Computed values

HSE06 hybrid DFT run on hexagonal GaN, Ga monovacancy (VGa), charge -1, spin 1, about Cs symmetry, nucleus: Ga with 4 N at 1.92 to 1.95 Å, 1.92 Å from the atom with the most spin, mean of 4 alike finished: C_Q(⁶⁹Ga) = 12.2 MHz, η_EFG = 0.27, Voronoi spin population of the atom = -0.005 electrons, s contribution to the site's PAW-sphere spin magnetisation = -0.006 electrons, net p-electron spin within the atom's projector augmented-wave sphere = -0.011 electrons, d-orbital spin population in the atom's PAW sphere = 0.009 electrons
HSE06 hybrid DFT run on InGaZnO₄ [P2/m], Ag incorporated on the Ga sublattice (AgGa), Ga and Zn ordered in rows, charge +1, spin 1/2, about Cs symmetry, nucleus: Ga with 5 O at 1.89 to 2.14 Å, 2.14 Å from the atom with the most spin finished: C_Q(⁶⁹Ga) = 15.1 MHz, η_EFG = 0.30, Voronoi spin population of the atom = -0.006 electrons, s contribution to the site's PAW-sphere spin magnetisation = -0.003 electrons, net p-electron spin within the atom's projector augmented-wave sphere = -0.004 electrons
HSE06 hybrid DFT run on monoclinic Ga₂O₃, As incorporated on the O sublattice (AsO), charge 0, spin 1/2, on the O site with 3 Ga at a mean 1.91 Å, about Cs symmetry, nucleus: Ga with 3 O at 1.83 to 1.84 Å and 1 As at 2.26 Å, 2.26 Å from the atom with the most spin (remark: this charge is never the stable one) finished: C_Q(⁶⁹Ga) = -6.34 MHz, η_EFG = 0.18, Voronoi spin population of the atom = 0.010 electrons, s contribution to the site's PAW-sphere spin magnetisation = -0.003 electrons, net p-electron spin within the atom's projector augmented-wave sphere = -0.001 electrons, d-orbital spin population in the atom's PAW sphere = 0.004 electrons